crystal & symmetry & theory & result \\
\hline
europium tin phosphide EuSnP & P4/nmm & r2SCAN+rVV10 & phosphorus 3p occupation number per atom 3.8; DOS-weighted average of E − E$_{F}$ over occupied P 3p states -2.55 eV \\
intermetallic La$_{2}$Ni$_{3}$PdGa$_{2}$ & P3m1 & r2SCAN meta-GGA & palladium 4d occupation number per atom 9.2; DOS-weighted average of E − E$_{F}$ over occupied Pd 4d states -3.67 eV; gallium 4s occupation number per atom 1.2; DOS-weighted average of E − E$_{F}$ over occupied Ga 4s states -7.12 eV; gallium 4p occupation number per atom 2.4; DOS-weighted average of E − E$_{F}$ over occupied Ga 4p states -2.87 eV \\